Q: What does r2SCAN+SOC give for hole carriers in BiSbTe₃ (P2/m) (remark: The undoped crystal's own electrons and holes change the coefficient by 10 μV/K or more up to 10¹⁹ per cm³ at 300 K, up to 10²⁰ at 600 K and up to 10²⁰ at 900 K, and the second set's often at heavier doping and lower temperature too. Those values hang on the gap, and on giving electrons and holes the same relaxation time. r2SCAN usually makes a gap too narrow. HSE06 gives these bands a gap of 0.12 eV)?
A: The S at carrier concentration 1e+21 cm⁻³ and T = 600 K is 66 μV/K.

Q: What does r2SCAN meta-GGA give for 193Ir Mössbauer spectroscopy of VCrCoIr (Pmmm)?
A: The Mössbauer quadrupole splitting of iridium is -1.44 mm/s, the principal component of the electric field gradient at the iridium site is -9.14 ×10²¹ V/m² and the asymmetry parameter of the electric field gradient at Ir is 0.38.

Q: What does r2SCAN+rVV10 with HSE06 band edges give for the Ge(As) defect in As₂TeSe₂ (C2/m) (4i site at (0.3, 0, 0.86), under the growth conditions most favorable for the defect)?
A: The formation energy at the VBM for charge state +1 is 0.23 eV, the formation energy at the VBM for charge state 0 is 0.53 eV and the formation energy at the VBM for charge state -1 is 0.93 eV.

Q: What does r2SCAN meta-GGA give for NiPd₆Zn (P4/mmm)?
A: The plasma frequency is 5.23 eV, the root-mean-square Fermi velocity is 4.02 ×10⁵ m/s, the resistivity–mean free path product (ρλ) is 8.82 ×10⁻¹⁶ Ω m², the minimum plasma frequency is 5.13 eV, the largest principal value of ωp is 5.27 eV and the ρλ product along the best axis is 8.78 ×10⁻¹⁶ Ω m².